Calculated properties

compound & space group & functional & remark & energy relative to the composition-weighted average of Cs₂MnF₆ and Cs₂MnH₆ in their Fm3̄m forms [meV/atom] \\
\hline
Cs2MnH5F & I4mm & r²SCAN & doubtful: it includes the strain energy of another functional's geometry & -13.73 \\
Cs2 F5 H1 Mn1 & I4mm & HSE06 & doubtful: it includes the strain energy of another functional's geometry & -36.39 \\